Compound; Symmetry; Case; Functional; Remark; Result; experiment
AlB2-type yttrium diboride; P6/mmm; (11-20) slab, 9.8-Å-thick slab; PBE; doubtful: it includes the strain energy of another functional's geometry; E_surf 2.0 J/m2; -
Cs1 Ga1 Se3; P2_1/c; (010) slab, 12.8-Å-thick slab; LDA; -; conduction band minimum below the vacuum level 2.8 eV; -
Al1 As1 In1 P1; R3m; -; r²SCAN; doubtful: it includes the strain energy of another functional's geometry; E_f -0.5 eV per atom; -
Br5 Cl1 La2; Pm; -; PBEsol; -; "mean nearest-neighbour (NN) distance of chlorine for a coordination number of 3 2.958 Å; mean nearest-neighbour (NN) distance of bromine for a coordination number of 3 3.081 Å"; -
HfSn4S10; C2/m; -; MACE-MPA-0+D3(BJ) (machine-learned potential); -; E_f -0.8 eV per atom; -
Pd1 Pt1 Te4; P2_1/c; (010) slab, 6.8-Å-thick slab; r²SCAN; doubtful: this method may have relaxed the cell to another structure than the given one; E_surf 0.2 J/m2; -
In2 P1 Sb1; R3m; (11-20) slab, 4.4-Å-thick slab; PBEsol; -; conduction band minimum below the vacuum level 3.6 eV; -
dicalcium cuprate (Ca2CuO3); Immm; (010) slab, 7.6-Å-thick slab; PBEsol; -; calculated minimum direct band gap 0.604 eV; -
Pt5 S2 Se8; P-3m1; Sb on the Se site (Sb_Se) (site 2 of 4), 12.5% Sb substitution; SCAN; -; density of states within about 0.4 eV of the Fermi energy 0.222 states/eV per atom; -
C2 Ge1 Sn1; -; 2D slab; PBE+D3(BJ); -; IP 4.6 eV; -
Pt1 S4 Se4 Sn2 Zr1; -; 2D slab; r²SCAN; doubtful; effective mass of electrons 0.40 m_e; -
Ge4 La3 Sc1 Si4; C222; -; PET-OMAD-S (machine-learned potential); -; E_f -0.6 eV per atom; -
orthorhombic magnesium silicon nitride; -; (010) slab, 6.5-Å-thick slab; LAK; -; conduction band minimum below the vacuum level 2.5 eV; -
Al1 Ga1 In2 N4; Pm; neutral Ga vacancy defect (Vac_Ga), supercell of 32 atoms; PBE+D3(BJ); -; "net spin magnetisation per cell 3 Bohr magnetons; highest spin magnetic moment among all atomic sites 0.578 Bohr magnetons"; -
rock-salt silver(I) chloride; Fm-3m; -; r²SCAN; -; E_f -0.6 eV per atom; formation enthalpy = -127.1 kJ/mol (298 K)
Al1 Au1 Ga1; F-43m; (110) slab, 10.6-Å-thick slab; PBEsol; -; density of states within about 0.2 eV of the Fermi energy 0.342 states/eV per atom; -